Crystal	System	Functional	Remark	Result
amorphous SiO2 with a surface OH density of 4.1 nm⁻²	band of the Si-O stretch of OH bonded to Si (mixed with the motion of the slab's own bonds; bend of OH bonded to Si; 5 modes per cell) at the reacting site before the step O-H* + HfCl4 → O-HfCl3* + HCl, 1.5 nm² cell	r2SCAN+rVV10	such values missed their lab check in r2SCAN+rVV10; one small patch, and a learned potential made the glass	intensity-weighted average harmonic wavenumber 964 cm⁻¹; harmonic frequency with H replaced by D 932 cm⁻¹
otherwise H-terminated Si(110)	band of the Si-Si stretch of SiH3 bonded to Si (mixed with the motion of the slab's own bonds; one mode per cell) at the reacting site after the step SiH3CH3(g) → SiH3* + CH3* (at two bonded surface atoms (bare Si and bare Si)), 1.3 nm² cell	PBEsol	the product may have lower forms; less sure, as it couples to atoms that were held	vibrational frequency in the harmonic approximation 444 cm⁻¹
amorphous InGaZnO4 with 6.9 OH per nm²	band of the Al-Cl stretch of Cl bonded to Al (mixed with the Zn-O stretch of O bonded to Al and two Zn; one mode per cell) at the reacting site after the step O-H* + O-AlCl2* → (O)2AlCl* + HCl (earlier: AlCl3 monomer binds at O-H and loses Cl as HCl), 1.2 nm² cell	PBEsol	such values missed their lab check in r2SCAN+rVV10; one small patch, and a learned potential made the glass; other bonds also changed, which the equation doesn't show; the product may have lower forms; less sure, as it couples to atoms that were held	vibrational frequency in the harmonic approximation 428 cm⁻¹
amorphous HfO2 with 6.7 OH per nm²	band of the Hf-Cl stretch of Cl bonded to Hf (the lower in wavenumber of 2 such; one mode per cell) at the reacting site after the step O-HfCl3* + H2O → O-HfCl2(OH)* + HCl (earlier: HfCl4 binds at O-H and loses Cl as HCl), 1.2 nm² cell	r2SCAN+rVV10	such values missed their lab check in r2SCAN+rVV10; one small patch, and a learned potential made the glass; the product may have lower forms; less sure, as it couples to atoms that were held	vibrational frequency in the harmonic approximation 313 cm⁻¹; harmonic frequency with H replaced by D 312 cm⁻¹
β-phase Si3N4 (0001) surface with areal densities of 6.0 NH2/nm² and 6.0 NH/nm²	band of the antisymmetric N-H stretch of weakly hydrogen-bonded NH2 bonded to Si (one mode per cell) at the reacting site after the step N-H* + N-Hf(NH2)3* → (N)2Hf(NH2)2* + NH3 (earlier: HfCl4 binds at N-H and loses Cl as HCl, then NH3 replaces the grafted group's Cl with NH2, releasing HCl (three times)), 1.5 nm² cell	r2SCAN+rVV10	such values missed their lab check in r2SCAN+rVV10; the product may have lower forms	vibrational frequency in the harmonic approximation 3615 cm⁻¹; harmonic frequency with H replaced by D 2667 cm⁻¹
GaN	Fe_{Ga}–N_{i} center, charge 0, Cs symmetry, local vibrational mode: the 2nd highest of 4, mainly a stretch of Fe-N	r2SCAN	-	vibrational frequency in the harmonic approximation 864 cm⁻¹; harmonic wavenumber after ¹⁴N → ¹⁵N isotopic substitution at the defect N atom 843 cm⁻¹
GaAs	As_{Ga}–C_{As} center, charge 0, C3v symmetry, local vibrational mode: the highest of 2, 2-fold degenerate	PBEsol at r2SCAN's lattice	-	harmonic frequency calculated in the 64-atom host supercell with one k-point 505 cm⁻¹